| formula | symmetry | case | method | remark | result |
|---|---|---|---|---|---|
| Mg2ScSn | P4/mmm | +1.2% biaxial strain in the (001) plane | WC | - | softest optical mode frequency at q = 0 (negative if unstable) 147.1 cm-1 |
| ordered AlP0.2Sb0.8 | I-4 | +2.4% biaxial strain in the (001) plane | PBEsol | - | softest optical mode frequency at q = 0 (negative if unstable) 80.72 cm-1; average κ_L at room temperature 22.98 W/(m·K); in-plane (⊥ c) lattice thermal conductivity at room temperature 23.48 W/(m·K); lattice thermal conductivity κ_L along c at room temperature 21.97 W/(m·K); average κ_L at room temperature (isotopically pure) 23.35 W/(m·K) |
| HgCu2GeS2Te2 | C2 | -1% biaxial strain in the (010) plane | PBEsol | - | softest optical mode frequency at q = 0 (negative if unstable) 38.15 cm-1 |
| Al3As2Sb | P3m1 | -1% biaxial strain in the (0001) plane | PBEsol | - | softest optical mode frequency at q = 0 (negative if unstable) 49.51 cm-1; average κ_L at room temperature 30.50 W/(m·K); in-plane (⊥ c) lattice thermal conductivity at room temperature 33.91 W/(m·K); lattice thermal conductivity κ_L along c at room temperature 23.67 W/(m·K); average κ_L at room temperature (isotopically pure) 30.80 W/(m·K) |
| Au2YSi2 | I4/mmm | on the lattice of YCu2Si2 | HSE06 | - | softest optical mode frequency at q = 0 (negative if unstable) 74.27 cm-1 |
| CrBaF6 | R-3m | at 4 GPa | r2SCAN | doubtful: the run may have ended in a false, metastable or unconverged electronic or spin state | softest optical mode frequency at q = 0 (negative if unstable) -656.0 cm-1 |
| BeCd2Te3 | P3m1 | +1.2% biaxial strain in the (0001) plane | PBEsol | - | softest optical mode frequency at q = 0 (negative if unstable) 21.06 cm-1 |
| beta-cristobalite silicon(IV) oxide | I-42d | +4.5% shear strain between [110] and [001] | N12 | - | softest optical mode frequency at q = 0 (negative if unstable) 69.27 cm-1 |
| AuPtRhZr | Pmmm | - | PET-MAD-S 1.6 (machine-learned potential) | - | softest optical mode frequency at q = 0 (negative if unstable) 97.37 cm-1 |
| AlBr2 | C2/m | - | rVV10 | doubtful: it relaxed to a cell whose proportions differ from the given one's by over 8% | softest optical mode frequency at q = 0 (negative if unstable) 35.14 cm-1 |
| Al2In4PAs5 | P3m1 | - | PET-OMAD-S (machine-learned potential) | - | softest optical mode frequency at q = 0 (negative if unstable) 29.64 cm-1 |
| manganese aluminium boride MAB phase | Cmmm | +3% biaxial strain in the (001) plane | MACE-MPA-0 (machine-learned potential) | - | softest optical mode frequency at q = 0 (negative if unstable) 177.7 cm-1 |